DFT results

Crystal	Space group	Case	Functional	Result
PbCdZn2Se4(100) surface	I-4	15.3 Å film	r2SCAN+SOC	EA 3.76 eV
Na2TlBiI6	R3	neutral interstitial H atom, 30-atom cell	PBEsol	total magnetization of the cell 1 μ_B; maximum spin magnetic moment on a single atom 0.372 μ_B
Al2SiSe	I-42d	-	HSE06	heat of formation -0.38 eV atom⁻¹
Zr2MoAu	P4/mmm	-	HSE03+SOC	calculated electronic band gap 0.00 eV
Y6Pt13Ga4	Im-3m	-	HSE06	average DOS within approximately ±0.4 eV of the Fermi level 0.282 states/eV per atom
V7Mo2(100) surface	C2/m	9.0 Å film	r2SCAN+D3(BJ)-ATM	average DOS within approximately ±0.2 eV of the Fermi level 1.091 states/eV per atom
BaPdSi3	I4mm	-	r2SCAN	average DOS within approximately ±0.4 eV of the Fermi level 0.323 states/eV per atom
CaPtP	P-6m2	-	r2SCAN	average DOS within approximately ±0.4 eV of the Fermi level 0.389 states/eV per atom